At the r2SCAN on HSE06 geometries level, a nearest-neighbor In_{Sn}–In_{Sn} pair in rutile SnO2 (P4_2/mnm) (charge -1, spin 1/2, about Cs symmetry, nucleus: Sn with 6 O at 2.03 to 2.09 Å, 3.71 Å from the atom with the most spin) (remark: the isotropic part lacks core polarization) shows a ¹¹⁹Sn isotropic hyperfine parameter of 26.3 MHz and an axial component b of the tin-119 hyperfine tensor (A∥ = A_iso + 2b) of -0.37 MHz.